crystal & case & functional & remark & core-level Rh 3d5/2 binding energy (from the Fermi level, calibrated to one measured line) [eV] & core-level Rh 3d5/2 binding-energy shift (relative to the substrate's own line) [eV] \\
\hline
Rh(111) (clean surface) & surface Rh atom (bonded to H and 9 Rh; level with the adsorbate-free surface's top heavy atom) beside the adsorbed product of the step Pt(MeCp)Me3 → Pt(MeCp)Me2* + Me*, coverage = 1.01/nm2 & RPBE ΔSCF on r2SCAN+rVV10 geometries & its lab check passed, but had no case like this; the product may have lower forms & 306.82 & -0.40 \\